Q: What does optPBE-vdW give for Mo6RuCo [Pm-3]?
A: The ΔE_f is 0.07 eV per atom.

Q: What does r²SCAN give for Ag3Nb4 [P6/mmm, #191]?
A: The ΔE_f is 0.32 eV per atom.

Task: estimate the PBEsol result for In3Zr5 [Cmmm, #65].
Answer: ΔE_f -0.30 eV per atom

Task: estimate the PBEsol result for AlNi2Sc [P4/mmm, #123].
Answer: ΔE_f -0.56 eV per atom

Task: estimate the LDA result for Ba2Zn2SiPb [P-6m2].
Answer: ΔE_f -0.38 eV per atom

Task: estimate the r²SCAN result for BeCd3Te4 [Cm].
Answer: ΔE_f -0.50 eV per atom

Task: estimate the r2SCAN+rVV10 result for CdHg2BeS4 [Cm] (remark: doubtful: it includes the strain energy of another functional's geometry).
Answer: ΔE_f -0.60 eV per atom

Task: estimate the r2SCAN+D3(BJ)-ATM result for KHI2 [I4/mcm, #140].
Answer: ΔE_f -1.04 eV per atom

Task: estimate the r²SCAN result for HfZrS3Te [P3m1, #156] (remark: doubtful: it includes the strain energy of another functional's geometry).
Answer: ΔE_f -1.61 eV per atom

Task: estimate the HSE06 result for AgNa2RbSO [Pmn2_1, #31].
Answer: ΔE_f -0.93 eV per atom

Task: estimate the PET-MAD-S 1.6 (machine-learned potential) result for CdCu2GeTe2Se2 [Fmm2, #42].
Answer: ΔE_f -0.31 eV per atom

Task: estimate the MACE-MPA-0 (machine-learned potential) result for InScN2 [C2/m, #12].
Answer: ΔE_f -0.82 eV per atom

Q: What does r²SCAN give for Rb3CsH4Se4 [P1, #1]?
A: The ΔE_f is -0.83 eV per atom.

Task: estimate the PBEsol result for PtNiSi2 [Pmn21].
Answer: ΔE_f -0.65 eV per atom

Task: estimate the r²SCAN result for Al2GaN2Sb [Cm, #8].
Answer: ΔE_f -0.55 eV per atom

Task: estimate the HSE06 result for LaAuZn3 [I4mm] (remark: doubtful: it relaxed to a cell whose proportions differ from the given one's by over 8%).
Answer: ΔE_f -0.47 eV per atom